HSE06 run on MnCa2Si2O7 in P-42_1m, tetragonal finished: maximum local magnetic moment = 4.06 μ_B, net magnetization = 0.00 T, min(E_non-FM) − EFM = -2 meV per magnetic atom
r2SCAN run on Fe14MnSi in Cmmm, orthorhombic finished: maximum local magnetic moment = 2.96 μ_B, net magnetization = 2.41 T, absolute spin polarisation at the Fermi level = 44 %, min(E_non-FM) − EFM = 11 meV per magnetic atom
r²SCAN+U run on In11VMo12O48 in Cmmm (remark: the magnetic order is undecided) finished: maximum local magnetic moment = 1.51 μ_B, net magnetization = 0.19 T, min(E_non-FM) − EFM = 0.0 meV per magnetic atom
r2SCAN run on Al2FeLi3O6 in C2/m, monoclinic finished: maximum local magnetic moment = 3.91 μ_B, net magnetization = 0.00 T, min(E_non-FM) − EFM = -2 meV per magnetic atom
r2SCAN run on BiMg2O4 in Fd-3m finished: maximum local magnetic moment = 0.17 μ_B, net magnetization = 0.00 T, absolute spin polarisation at the Fermi level = 0.00 %, min(E_non-FM) − EFM = -7 meV per magnetic atom
r²SCAN+U+rVV10 run on Mn7MgBa16I48 in P-1, triclinic (remark: the magnetic order is undecided) finished: maximum local magnetic moment = 4.61 μ_B, net magnetization = 0.02 T, min(E_non-FM) − EFM = -1 meV per magnetic atom
r2SCAN run on VMnB3 in Cmcm finished: maximum local magnetic moment = 2.71 μ_B, net magnetization = 0.00 T, absolute spin polarisation at the Fermi level = 0.00 %, min(E_non-FM) − EFM = -48.3 meV per magnetic atom
r2SCAN run on Pr2Mn4Co13 in R3m (remark: 4f moments left out) finished: maximum local magnetic moment = 3.40 μ_B, net magnetization = 1.51 T, absolute spin polarisation at the Fermi level = 51 %, min(E_non-FM) − EFM = 25 meV per magnetic atom [expt.: Pr2Mn4Co13 (R-3m): saturation moment per atom = 1 μB (293 K)]
r²SCAN+rVV10 run on Sc6In2O in P-3m1 finished: maximum local magnetic moment = 0.28 μ_B, net magnetization = 0.24 T, absolute spin polarisation at the Fermi level = 54 %, min(E_non-FM) − EFM = 15 meV per magnetic atom
r2SCAN run on LaMnO(AsO4) in P-1 finished: maximum local magnetic moment = 3.88 μ_B, net magnetization = 0.00 T, min(E_non-FM) − EFM = -19 meV per magnetic atom
r²SCANh run on Pb8Zr7MoO24 in Pm-3m finished: maximum local magnetic moment = 1.05 μ_B, net magnetization = 0.00 T
r²SCANh run on MoV3O6 in R3, rhombohedral finished: maximum local magnetic moment = 1.55 μ_B, net magnetization = 0.00 T, min(E_non-FM) − EFM = -93 meV per magnetic atom
r2SCAN run on GaMgGd in P-62m, hexagonal (remark: the magnetic order is undecided) finished: maximum local magnetic moment = 7.20 μ_B, net magnetization = 0.00 T, absolute spin polarisation at the Fermi level = 0.00 %, min(E_non-FM) − EFM = -30 meV per magnetic atom
r2SCAN run on MnCoGe4 in I4/m finished: maximum local magnetic moment = 3.58 μ_B, net magnetization = 0.12 T, absolute spin polarisation at the Fermi level = 34 %, min(E_non-FM) − EFM = -67 meV per magnetic atom
r2SCAN run on ordered FeGa0.25Al0.75 in I4/mmm, tetragonal finished: maximum local magnetic moment = 2.38 μ_B, net magnetization = 0.00 T, absolute spin polarisation at the Fermi level = 0.00 %
r2SCAN run on TiOF (titanium(III) oxyfluoride) in P2_1/c, monoclinic (remark: the magnetic order is undecided) finished: maximum local magnetic moment = 0.68 μ_B, net magnetization = 0.34 T, absolute spin polarisation at the Fermi level = 100 %, min(E_non-FM) − EFM = 2 meV per magnetic atom
r²SCANh run on Ti2AlO5 in Cmcm, orthorhombic finished: maximum local magnetic moment = 0.31 μ_B, net magnetization = 0.00 T, min(E_non-FM) − EFM = -2 meV per magnetic atom
r²SCAN+rVV10 run on TiSc in P-6m2, hexagonal finished: maximum local magnetic moment = 0.82 μ_B, net magnetization = 0.00 T, absolute spin polarisation at the Fermi level = 0.00 %, min(E_non-FM) − EFM = -19 meV per magnetic atom
r2SCAN run on CdPt5 in P4/mmm, tetragonal (remark: the magnetic order is undecided) finished: maximum local magnetic moment = 0.47 μ_B, net magnetization = 0.00 T, absolute spin polarisation at the Fermi level = 0.00 %, min(E_non-FM) − EFM = -0.6 meV per magnetic atom
r²SCANh run on GaTi15O32 in P-4m2 finished: maximum local magnetic moment = 0.17 μ_B, net magnetization = 0.02 T
r²SCAN+rVV10 run on MnGe7As8Te20 in P1, triclinic (remark: the magnetic order is undecided) finished: maximum local magnetic moment = 4.36 μ_B, net magnetization = 0.06 T, min(E_non-FM) − EFM = -1 meV per magnetic atom
r²SCAN+rVV10 run on BiGdSe3 in R3m, rhombohedral (remark: the magnetic order is undecided) finished: maximum local magnetic moment = 6.98 μ_B, net magnetization = 0.56 T, min(E_non-FM) − EFM = -2 meV per magnetic atom
r2SCAN run on Pd2NiAgO6 in C2/m, monoclinic finished: maximum local magnetic moment = 0.85 μ_B, net magnetization = 0.00 T, min(E_non-FM) − EFM = -2 meV per magnetic atom
r²SCAN0 run on MnMg15Si8O32 in R-3m, rhombohedral (remark: the magnetic order is undecided) finished: maximum local magnetic moment = 4.22 μ_B, net magnetization = 0.11 T